* Pt impurity at the (11-22) symmetric tilt boundary with [1-100] tilt axis in hexagonal close-packed Ru, 0.95 nm² per solute atom: DFT (r2SCAN) (remark: this method missed its lab check) segregation energy at the most stable site, relative to a substitutional site in bulk Ru (negative = favorable segregation) -0.19 eV